Computed values

AlV [Cmmm] by DFT-r2SCAN → DOS near EF (about ±0.2 eV) 0.576 states/eV per atom, Fermi velocity averaged over the Fermi surface 3.980 10⁵ m/s, Voigt–Reuss–Hill shear modulus 78.13 GPa, Young's modulus E in the Hill approximation 200.7 GPa, isotropic Poisson ratio (VRH) 0.284, longitudinal wave velocity of the polycrystalline aggregate 7.498 km/s
CuGaSe2 [P3m1] by HLE17 → DOS near EF (about ±0.2 eV) 0.132 states/eV per atom
CdCu3 [Pm-3m] by DFT-r2SCAN → DOS near EF (about ±0.2 eV) 0.274 states/eV per atom, free-carrier plasma energy averaged over all directions 9.283 eV, (ρλ)_avg over directions 7.241 10⁻¹⁶ Ω m²
Cu2Ga3La [P6/mmm] by DFT-PBEsol → DOS near EF (about ±0.2 eV) 0.301 states/eV per atom, Voigt–Reuss–Hill shear modulus 55.05 GPa, Young's modulus E in the Hill approximation 139.5 GPa, elastic constant C11 155.9 GPa, elastic constant C12 66.16 GPa, elastic constant C13 66.37 GPa
AgAl5Ti4 [P4/mmm] by DFT-HSE06 → DOS near EF (about ±0.2 eV) 0.473 states/eV per atom
La6MnN2Zn [I4/mmm] by PBEsol+SOC → DOS near EF (about ±0.2 eV) 0.958 states/eV per atom, highest spin moment of any atom 3.516 Bohr magnetons, maximum absolute m_orb over all atomic sites 0.012 Bohr magnetons
HfMoTi2Si4 [Pm] by r²SCAN+SOC → DOS near EF (about ±0.2 eV) 0.490 states/eV per atom
SbYZr [P4/nmm] by DFT (LDA) → DOS near EF (about ±0.2 eV) 0.958 states/eV per atom
Ga2Mg [P6/mmm] by BLYP → DOS near EF (about ±0.2 eV) 0.383 states/eV per atom
Hf2Rh [P-3m1] by DFT-HSE06 → DOS near EF (about ±0.2 eV) 1.032 states/eV per atom
Hf3VN4 [P-6m2] by HSE12s → DOS near EF (about ±0.2 eV) 0.394 states/eV per atom
Cu3Ir [Pmmm], on the lattice of IrRh3 by DFT-PBEsol → DOS near EF (about ±0.2 eV) 0.921 states/eV per atom, Fermi velocity averaged over the Fermi surface 3.447 10⁵ m/s, free-carrier plasma energy averaged over all directions 5.432 eV, (ρλ)_avg over directions 7.609 10⁻¹⁶ Ω m²
Hf2Se4TaTe2 [P3m1], +1% uniaxial strain along [1-100] by v2-sregTM → DOS near EF (about ±0.2 eV) 0.376 states/eV per atom
In3Sn2 [P-3m1] by HSE03 → DOS near EF (about ±0.2 eV) 0.484 states/eV per atom
AgLu2Pd [P4/mmm], +0.5% uniaxial strain along [110] by DFT-PBEsol (remark: doubtful) → DOS near EF (about ±0.2 eV) 0.561 states/eV per atom, Fermi velocity averaged over the Fermi surface 6.630 10⁵ m/s
ordered Mg0.5Cd0.5Y [P4mm] by N12 → DOS near EF (about ±0.2 eV) 1.102 states/eV per atom, Fermi velocity averaged over the Fermi surface 3.315 10⁵ m/s
AuCuSn [I4/mmm], +1.5% uniaxial strain along [110] by DFT-r2SCAN → DOS near EF (about ±0.2 eV) 0.285 states/eV per atom, strain energy per atom 0.849 meV/atom, axial stress under uniaxial loading (tensile positive) 0.931 GPa
AlB2-type BaGa2 [P6/mmm] by rev-vdW-DF2 → DOS near EF (about ±0.2 eV) 0.661 states/eV per atom, Fermi velocity averaged over the Fermi surface 2.961 10⁵ m/s
BCaIr [P-6m2] by DFT-HSE06 → DOS near EF (about ±0.2 eV) 0.296 states/eV per atom, Fermi velocity averaged over the Fermi surface 6.272 10⁵ m/s
BLaNiRh2 [P4/mmm], on the lattice of ScRh2NiB by DFT-r2SCAN → DOS near EF (about ±0.2 eV) 0.137 states/eV per atom, highest spin moment of any atom 0.000 Bohr magnetons, free-carrier plasma energy averaged over all directions 3.305 eV, intraband plasma frequency ωp (E ∥ ab) 3.612 eV, ωp ∥ c 2.584 eV, (ρλ)_avg over directions 32.86 10⁻¹⁶ Ω m²
CaCuSi3 [I4mm] by N12 → DOS near EF (about ±0.2 eV) 0.195 states/eV per atom
Ga5N4Sb [R3m] by r²SCAN+SOC (remark: doubtful) → DOS near EF (about ±0.2 eV) 0.122 states/eV per atom
CoHf2Sn3 [Cmmm] by DFT-HSE06 → DOS near EF (about ±0.2 eV) 0.501 states/eV per atom
Ti4CuZn [P4/mmm] by optB88-vdW → DOS near EF (about ±0.2 eV) 0.957 states/eV per atom
CaHf2Pt2 [I4/mmm] by MS-B86bl → DOS near EF (about ±0.2 eV) 0.495 states/eV per atom
AsGa3InN3 [Cm], +2% biaxial strain in the (010) plane by DFT-PBEsol → DOS near EF (about ±0.2 eV) 0.090 states/eV per atom, strain energy per atom 8.815 meV/atom, average in-plane stress (tensile positive) 4.591 GPa
CoMnNiSn [F-43m], on the lattice of MnCoNiAl by DFT-r2SCAN → DOS near EF (about ±0.2 eV) 0.515 states/eV per atom, Fermi velocity averaged over the Fermi surface 4.298 10⁵ m/s, spin polarization ratio near the Fermi energy -40.82 %, highest spin moment of any atom 3.598 Bohr magnetons
AgHfZn2 [Fm-3m] by DFT (LDA) → DOS near EF (about ±0.2 eV) 0.448 states/eV per atom, Fermi velocity averaged over the Fermi surface 5.239 10⁵ m/s, Voigt–Reuss–Hill shear modulus 42.91 GPa, Young's modulus E in the Hill approximation 116.4 GPa, elastic constant C11 158.4 GPa, elastic constant C12 123.8 GPa
Co2HfZnZr [Imm2], +1.5% uniaxial strain along [010] by DFT-HSE06 → DOS near EF (about ±0.2 eV) 0.537 states/eV per atom, strain energy per atom 2.179 meV/atom, axial stress under uniaxial loading (tensile positive) 3.044 GPa
AlCV2 [R-3m] by DFT (LDA) → DOS near EF (about ±0.2 eV) 0.835 states/eV per atom, Fermi velocity averaged over the Fermi surface 2.443 10⁵ m/s
CoN2Si [P6_3/mmc], on the lattice of CoCN2 by DFT-r2SCAN → DOS near EF (about ±0.2 eV) 0.591 states/eV per atom
AgCa2Cd [Fm-3m], on the lattice of Ca2AgIn by r²SCAN+SOC → DOS near EF (about ±0.2 eV) 0.736 states/eV per atom, Fermi velocity averaged over the Fermi surface 6.100 10⁵ m/s